Calculated properties

Ca2MnO3 (#71), under uniaxial strain of +3.6% in the [010] direction by rigid-ion Morse (force field) -> E_strained − E_unstrained 10.54 meV per atom, uniaxial stress (+ tensile, − compressive) 6.799 GPa
chalcopyrite AgAlS2 (I-42d), +3% shear strain between [110] and [001] by PET-OMAD-S (machine-learned potential) -> E_strained − E_unstrained 1.312 meV per atom, shearing stress 0.690 GPa
TaV2Ge2 (P4/mbm), +2% uniaxial strain along [100], other dimensions held by MACE-MPA-0 (machine-learned potential) -> E_strained − E_unstrained 5.538 meV per atom, uniaxial stress (+ tensile, − compressive) 5.777 GPa
MoFeIr2 (#123), under uniaxial strain of -2.4% in the [001] direction by MACE-MPA-0 (machine-learned potential) -> E_strained − E_unstrained 9.797 meV per atom, uniaxial stress (+ tensile, − compressive) -8.904 GPa
Mn2Ge (P63/mmc), +0.75% biaxial strain in the (0001) plane by CHGNet 0.3.0 (machine-learned potential) -> E_strained − E_unstrained 1.087 meV per atom, ⟨σ∥⟩ (tension positive) 1.643 GPa
BaCr2O5 (#59), under uniaxial strain of +3% in the [001] direction by PBEsol -> E_strained − E_unstrained 1.485 meV per atom, uniaxial stress (+ tensile, − compressive) 1.192 GPa
La3Y2LuO9 (P3m1), -2.25% biaxial strain in the (10-10) plane by CHGNet 0.3.0 (machine-learned potential) -> E_strained − E_unstrained 2.111 meV per atom, ⟨σ∥⟩ (tension positive) -1.332 GPa
CdZnSe2 (P3m1), -3.6% biaxial strain in the (0001) plane by PBEsol+D3 -> E_strained − E_unstrained 19.93 meV per atom, ⟨σ∥⟩ (tension positive) -3.666 GPa